| compound | case | theory | average V–F bond length [Å] | mean bond length ⟨V–O_oxo⟩ [Å] | count of donated hydrogen bonds to outer-sphere water | number of solute–outer water hydrogen bonds with the solute as acceptor |
|---|---|---|---|---|---|---|
| VO3F²⁻ ion in water solution | tetrahedral, S = 0 | B3LYP-D4/C-PCM with 12 explicit outer waters | 1.833 | 1.671 | 0.00 | 8 |